compound, case, theory, remark, result
MgF2(110), "ligand transfer F* + SiBr4 → Br* + SiFBr3, which hands Br to a top Mg atom (originally bonded to 5 F), simulation cell with a 1.58 nm² cross-section parallel to the surface", RPBE//r2SCAN+rVV10, not checked against measurements, "energy of the most stable bound state found, relative to the separated reactants 0.16 eV"
N2 on α-cristobalite SiO2 (101) with 4.9 F per square nanometre, "non-dissociative adsorption, θ = 0.61 nm⁻²", RPBE-D3//r2SCAN+rVV10, not checked against measurements, "electronic adsorption energy ΔE_ads, exothermic negative -0.14 eV"
gas-phase proton-transfer reaction Si(OCH3)4 + HCOOH → Si(OCH3)3(OCHO) + CH3OH, -, r2SCAN-D4//ωB97X-D3(BJ), the same calculation in ωB97M-V missed its lab check on activation energies, activation enthalpy ΔH‡ at 298 K for the singlet pathway from isolated reactants 23.4 kJ/mol
diamond cubic Si, "defect pair of N on a lattice site and Sn on a lattice site (NSi–SnSi), total spin moment of 0 μB in the +1 charge state and 1 μB in the 0 charge state", DD-r2SCAN, -, "offset ΔQ of the potential energy curve minima for charge states +1 and 0 2.53 amu^½ Å; largest atom displacement on changing charge state, +1/0 0.34 Å"